First-principles data

According to ωB97M-V//ωB97X-D3(BJ), the breakup of the free negative ion Zn(NCO)⁻ into separated Zn and NCO⁻ fragments (remark: not checked against measurements) has a dissociation energy D_0 of 0.66 eV.

At the scalar-relativistic r2SCAN level, an isolated pair of neutral As and Cd atoms (lowest electronic state found, head-on collision, by centre-of-mass energy) (remark: not checked against measurements) shows a distance of closest approach at 1 eV of 2.093 Å, a distance of closest approach at 3 eV of 1.896 Å, a distance of closest approach at 10 eV of 1.646 Å, a distance of closest approach at 30 eV of 1.394 Å, a distance of closest approach at 100 eV of 1.124 Å and a distance of closest approach at 300 eV of 0.893 Å.

According to optB88-vdW//rev-vdW-DF2, the dissociation of adsorbed NH3 to adsorbed NH2 and H on Rh(111) with 1.3 preadsorbed acetylacetonate ligands per nm² (1.57 nm² cell, acac: acetylacetonate) (remark: the same calculation in rev-vdW-DF2 missed its lab check on clean surfaces' barriers; any barrier to entering the layer is left out) has a TS energy vs. gas-phase reactant of 0.16 eV.

According to r2SCAN+rVV10, polar orthorhombic (Pca21) Hf0.5Zr0.5O2 with La on 6.25% of the cation sites, Ce on 3.12% of the cation sites and compensating vacancies on 1.56% of the O sites (stress-free, one quasi-random Zr15Hf14La2CeO63 cell, single domain, axis 1 the long one and 3 along the polarization as counted from fluorite) (remark: not checked against measurements) has an e33 of -1.52 C/m2, an e31 of -1.26 C/m2, an e32 of -1.53 C/m2, an e15 of -0.20 C/m2 and an e24 of 0.66 C/m2.

At the transition-state theory on HSE06-D3(BJ)//r2SCAN+rVV10 level, the etch step (*N)2(*NH)SiF + H2O(g) + H2O(g) → (*N)2SiF(OH)···*NH2 + H2O(g) (H2O adding across the Si-N back bond (to *NH), with a second H2O as the proton's relay) on NH2/NH-terminated β-Si3N4(0001) (6.0 and 6.0 nm⁻², respectively) (1.50 nm² surface cell) (remark: r2SCAN+rVV10 missed its lab check on barriers; a lower path may exist) shows a log10(k/s⁻¹) from the adsorbed state at 25 °C of -18.8, a log10(k/s⁻¹) from the adsorbed state at 250 °C of -5.9 and a log10(k/s⁻¹) from the adsorbed state at 600 °C of 1.0.

At the RPBE//rev-vdW-DF2 level, the reaction Mo((CH3)3CN)2Cl2* + Si(CH3)3* → Mo((CH3)3CN)2Cl* + SiCl(CH3)3* on Mo(110) shows a barrier height from the separately adsorbed reactants of 1.77 eV.

According to r2SCAN+rVV10, the etch step (*O)3Sn(OH) + HF(g) → (*O)3SnF + H2O(g) (HF replacing OH; Sn in place of the reacting Si atom) on hydroxylated α-cristobalite SiO2(101) (4.9 OH/nm², single silanols) (1.63 nm² surface cell) (remark: not checked against measurements) has a ΔE_rxn with reactants and products at infinite separation of -0.10 eV, a final-state energy relative to the separated reactants (products still adsorbed) of -0.84 eV and a desorption energy of the gas-phase product of 0.74 eV.

At the ωB97M-V/SMD//B3LYP-D4 with 12 explicit outer waters level, the aqueous half-reaction [SnF2(OH)2(H2O)2] + 2 e⁻ ⇌ [SnF2(OH)2]²⁻ + 2 H2O (remark: the method's mean absolute error on like measurements is 0.19 V) shows a standard-state reduction potential referenced to SHE of -0.38 V.

According to r2SCAN+rVV10//rev-vdW-DF2, the ring-opening step cyclo[BBB]* → BBB* on the Ir(211) surface (remark: the same calculation in rev-vdW-DF2 missed its lab check; no saddle, as the path falls straight to the products; the top lies below the separated reactants or products) has an E_max(proposed path) − E(adsorbed reactant) of -0.08 eV.

According to r2SCAN ΔSCF on HSE06 geometries, an O atom (bonded to 2 Si at 1.61 Å with an angle of 157°; 3.5 Å from the defect's centre; 2.2 Å into the amorphous SiO2 from the interface) at a Si dangling bond (backed by three Si) with As in place of the Si (charge 0; 0.6 Å into the Si0.75Ge0.25 from the interface) in a stack of SiO2 on Si0.75Ge0.25(001) strained to Si (remark: atoms' shifts narrowly missed their lab check; one small model of the interface; the alloy is an ordered stand-in) has an EB(O 1s, with defect) − EB(O 1s, same atom without defect) of -0.05 eV.

According to LAK on r2SCAN geometries, an O vacancy (charge +1; the missing O was bonded to 1 In, 1 Ga and 1 Zn; nearest metals Ga at 1.9 Å, In at 2.1 Å, Zn at 2.7 Å, Zn at 2.8 Å and Zn at 3.4 Å) in low-density amorphous InGaZnO4 (5.53 g/cm³) (remark: not checked against measurements; a learned potential made the glass; it may ionize in a larger cell; this form is never the stable one in HSE06) has a second-moment width √M2 of the full In, Ga and H ESR hyperfine envelope of 96.7 mT, a standard deviation of the full EPR spectrum due to In, Ga and H hyperfine splittings excluding the largest-contributing nucleus of 42.9 mT and a spin-density participation ratio normalised to a cell of about 170 atoms of 0.064.

According to r2SCAN+rVV10, the reaction GaCH3(g) → GaCH3* (adsorption of a growth species) on clean Ge(001) 2×1 (2.56 nm² surface cell) (remark: not checked against measurements) has a ΔE_ads (negative when energetically favorable) of -2.26 eV.

According to r2SCAN+rVV10, V_O near the a-SiO2/1L-MoS2 interface (2-coordinate site (bonded to Si) in a-SiO2, 1.8 Å away from interface 1, electron chemical potential at the single-layer MoS2 VBM, O2 molecules as reservoir) (remark: one site in one model; not checked against measurements) has a formation energy of the defect with charge q = 0 of 5.87 eV.

At the PBE0-D3(BJ)/SMD//B3LYP-D4 with no outer waters and a literature proton hydration energy level, the aqueous half-reaction [Ru(NH3)6]³⁺ + e⁻ ⇌ [Ru(NH3)6]²⁺ (remark: the same calculation in ωB97M-V/SMD missed its lab check; the method's mean absolute error on like measurements is 0.38 V) shows a standard-state reduction potential referenced to SHE of 0.07 V.

According to r2SCAN meta-GGA, an O atom (bonded to 2 In and 2 Zn; 3.31 Å from the defect) at an O vacancy (charge +2; the missing O was bonded to 1 In and 3 Zn; nearest metals Zn at 2.0 Å, Zn at 2.2 Å, Zn at 2.5 Å, In at 2.6 Å and Zn at 3.4 Å) in amorphous In-Zn mixed oxide with a molar In-to-Zn ratio of 1:1 (remark: such values missed their lab check; a learned potential made the glass) has a ¹⁷O quadrupolar coupling constant C_Q of -2.50 MHz and an electric field gradient asymmetry parameter of 0.40.

At the transition-state theory on optB88-vdW//r2SCAN+rVV10 level, the reaction Ru(tmm)(CO)3 → Ru(tmm)(CO)2* + CO* (Ru(tmm)(CO)3 = tricarbonyl(trimethylenemethane)ruthenium) at a full inhibitor layer of butylamine (bound by BuNH2 → C4H10N* + ½ H2; 2.5 per nm²), less one molecule per cell, on bare ruthenium(0001) (1.57 nm² surface unit cell, gas-phase pressure of 10 Pa) (remark: not checked against measurements; with estimated vibrations) shows an Arrhenius activation energy for reaction from the adsorbed state (250 °C) of 0.12 eV, a common logarithm of the forward reaction rate coefficient (per second, from the adsorbed state) at 250 °C of 12.0, a log10 of the rate constant of the reverse reaction in s⁻¹ at 250 °C of 10.0 and a log10 of the forward rate per site in s⁻¹ at 250 °C, ignoring the reverse reaction of 4.2.

At the ωB97M-V without VV10//ωB97X-D3(BJ) level, gaseous SiF2BrI (name: bromodifluoroiodosilane) shows a molecular dipole moment of 1.09 D.

According to PBE0-D3(BJ)//ωB97X-D3(BJ), the gas-phase dissociative ionization e⁻ + Ru(MeCp)H → Ru(MeCp)⁺ + H + 2 e⁻ (remark: not checked against measurements) has a 0 K thermochemical threshold energy of 8.65 eV.

According to r2SCAN+rVV10, the etch step (*Si)2(*SiI)SiI + HI(g) → (*Si)2SiI2 + *SiHI (HI breaking the Si-Si dimer bond) on Si(100)-(2×1) passivated with one I per dimer atom (two per dimer) (1.18 nm² surface cell) (remark: this method missed its lab check on barriers; a lower path may exist; includes the strain of a crowded layer) has an activation energy from the adsorbed state of 2.36 eV, a transition-state energy relative to the separated reactants of 2.13 eV, a reverse activation energy from an intermediate of 1.01 eV and a max_(i<j) (Ej − Ei) along the reaction path of 2.36 eV.

At the RPBE//r2SCAN+rVV10 level, the reaction Sc* + F* + CH4(g) → Sc(CH3)* + HF(g) at a top Sc atom (originally bonded to 5 F) on ScF3(100) surface at its five-coordinated site (1.62 nm² surface cell) (remark: not checked against measurements; a state may be metastable) shows a reaction energy of the ligand uptake step of 3.40 eV.

According to CCSD(T)//ωB97X-D3(BJ), I atom elimination from CBrI upon gas-phase electron capture to leave the CBr⁻ anion (remark: not checked against measurements) has a 0 K thermochemical threshold energy of 0.53 eV.

According to B2GP-PLYP-D3(BJ)//ωB97X-D3(BJ), the loss of Br⁻ from AsF2Br on gas-phase electron attachment to leave neutral AsF2 (remark: not checked against measurements) has a 0 K thermochemical threshold energy of -0.42 eV.

According to rev-vdW-DF2//r2SCAN+rVV10, (2,4-dimethylpentadienyl)(ethylcyclopentadienyl)ruthenium adsorbed on a full inhibitor layer of trimethoxy(propyl)silane (bound by Si(nPr)(OMe)3 → SiC5H13O2* + CH3O*; 1.7 per nm²) on clean TiN(100) (1.78 nm² supercell) (remark: not checked against measurements; its electronic state is in doubt) has an adsorption energy of the intact molecule, negative when bound of -0.55 eV.

At the LC-ωPBE-D3(BJ)/SMD//B3LYP-D4 level, the aqueous oxidation of the Ge-Si bond of GeH(SiH3)2-SiH3 (a cluster model of SiGe) by HO2⁻ (3 further explicit waters, etchant at 1 mol/L, multistep oxidation) (remark: this method missed its lab check; the change with temperature is unreliable; ωB97M-V's barriers for Ge and SiGe are far above those from measured etch rates) shows a log10 k (Eyring, per bond, k in s⁻¹, 80 °C, 1 M etchant) of -0.5.